According to PBEsol + spin-orbit coupling + Landauer transport, Cl at the Σ5 (310)[001] symmetric tilt grain boundary in fcc Ir (substituting for Ir, 4.28 solute atoms per nm²) (remark: the same calculation in r2SCAN missed its lab check on pure metals' clean boundaries; the solute changed the boundary's structure; the functionals differ widely on the added resistance; may not be converged) has a ΔRA relative to the clean boundary of 0.075 fΩ m², an areal resistance of 0.901 fΩ m², a mean electron reflection probability of 63.7 % and a Landauer G/A of 0.7070 ×10¹⁵ S/m².
At the PBEsol + Landauer transport level, the hcp Ru (10-11)[1-210] symmetrical tilt grain boundary containing Ag (dopant on Ru site, 1.52 dopant atoms/nm²) (remark: the same calculation in r2SCAN missed its lab check on pure metals' clean boundaries; may not be converged) shows a ΔRA relative to the clean boundary of 0.138 fΩ m², an areal resistance of 0.421 fΩ m², a mean electron reflection probability of 40.5 % and a Landauer G/A of 0.9616 ×10¹⁵ S/m².
At the LAK + Landauer transport level, H at the Σ9 (221)[1-10] symmetric tilt boundary in face-centred cubic Rh (interstitial impurity, 1.15 impurity atoms per nm²) (remark: the same calculation in r2SCAN missed its lab check on pure metals' clean boundaries; may not be converged) shows a ΔRA relative to the clean boundary of 0.002 fΩ m², an areal resistance of 0.399 fΩ m², a mean electron reflection probability of 47.5 % and a Landauer G/A of 1.193 ×10¹⁵ S/m².
At the PBEsol + Landauer transport level, the fcc Cu Σ3(112)[1-10] symmetric tilt GB with Si solute (dopant on Cu site, 3.19 dopant atoms/nm²) (remark: the same calculation in r2SCAN missed its lab check on pure metals' clean boundaries; may not be converged) shows a ΔRA relative to the clean boundary of 0.135 fΩ m², an areal resistance of 0.240 fΩ m², a mean electron reflection probability of 21.3 % and a Landauer G/A of 0.8880 ×10¹⁵ S/m².
According to r2SCAN + Landauer transport, Co substituting for Al at the (211) twin boundary in θ-CuAl2 (solute coverage 2.71 atoms/nm²) (remark: this method missed its lab check on pure metals' clean boundaries; may include another fault beside the boundary; what a magnetic solute adds depends strongly on the functional; the functionals differ on the solute's moment; may not be converged) has a ΔRA relative to the clean boundary of 0.408 fΩ m², an areal resistance of 1.32 fΩ m², a mean electron reflection probability of 55.7 % and a Landauer G/A of 0.4213 ×10¹⁵ S/m².
At the LAK + Landauer transport level, O at an interstitial site of the Σ5(210)[001] STGB in Al3Sc (L12 structure) (solute coverage 0.89 atoms/nm²) (remark: the same calculation in r2SCAN missed its lab check on pure metals' clean boundaries; may not be converged) shows a ΔRA relative to the clean boundary of 0.26 fΩ m², an areal resistance of 1.82 fΩ m², a mean electron reflection probability of 51.2 % and a Landauer G/A of 0.2806 ×10¹⁵ S/m².
At the LAK + Landauer transport level, N at the Σ9 (114)[1-10] symmetric tilt boundary in body-centred cubic Mo (interstitial impurity, 4.75 impurity atoms per nm²) (remark: the same calculation in r2SCAN missed its lab check on pure metals' clean boundaries) shows a ΔRA relative to the clean boundary of 0.214 fΩ m², an areal resistance of 1.17 fΩ m², a mean electron reflection probability of 58.1 % and a Landauer G/A of 0.4964 ×10¹⁵ S/m².
At the LAK + Landauer transport level, Ru substituting for Al at the Σ5 (310)[001] symmetric tilt grain boundary in CsCl-type RuAl (1.18 solute atoms per nm²) (remark: the same calculation in r2SCAN missed its lab check on pure metals' clean boundaries; may not be converged) shows a ΔRA relative to the clean boundary of -0.010 fΩ m², an areal resistance of 2.56 fΩ m², a mean electron reflection probability of 76.9 % and a Landauer G/A of 0.3008 ×10¹⁵ S/m².
According to LAK + Landauer transport, interstitial O at the Σ5 (210)[001] symmetric tilt grain boundary in CsCl-type NiAl (2.73 solute atoms per nm²) (remark: the same calculation in r2SCAN missed its lab check on pure metals' clean boundaries; may not be converged) has a ΔRA relative to the clean boundary of 0.153 fΩ m², an areal resistance of 1.00 fΩ m², a mean electron reflection probability of 50.4 % and a Landauer G/A of 0.5024 ×10¹⁵ S/m².
According to LAK + Landauer transport, B replacing Si at the (113) twin boundary of C54-type TiSi2 (solute density 1.4 per nm², axis labels chosen so that a < b < c) (remark: the same calculation in r2SCAN missed its lab check on pure metals' clean boundaries; may not be converged) has a ΔRA relative to the clean boundary of -0.060 fΩ m², an areal resistance of 1.60 fΩ m², a mean electron reflection probability of 49.2 % and a Landauer G/A of 0.3069 ×10¹⁵ S/m².